Calculated properties

[TASK on r²SCAN geometries] BN in F-43m, no. 216, intrinsic stacking fault on (111), stretched by 3% perpendicular to the plane, with the work term for that constant stress included, periodic images 49 Å apart (remark: not checked against measurements; a shift away from the gap comes only from the repetition): computed BGN = -0.001 eV, valence band maximum relative to that of the perfect crystal = 0.036 eV, ΔEc relative to the perfect crystal (positive = higher in energy) = 0.036 eV
[r2SCAN] SiC in P6₃mc, no. 186, I1 stacking fault on (0001), periodic images 48 Å apart (remark: not checked against measurements; a shift away from the gap comes only from the repetition): computed BGN = -0.037 eV, valence band maximum relative to that of the perfect crystal = 0.012 eV, ΔEc relative to the perfect crystal (positive = higher in energy) = 0.049 eV